DFT results

1. Mg2YCu2Ge2 (11-20) surface (#166), 6.3 Å film: HSE06 (remark: doubtful: it includes the strain energy of another functional's geometry) γ_surf 1.14 J/m2
2. InBP2 (11-20) surface (#156), 5.4 Å film: r2SCAN γ_surf 0.20 J/m2
3. BaPtZn3 (010) surface (#36), 12.0 Å film: PBEsol γ_surf 0.64 J/m2
4. La3RuIn (P63/mmc), (10-10) surface, 13.0 Å film: r2SCAN+rVV10 γ_surf 0.81 J/m2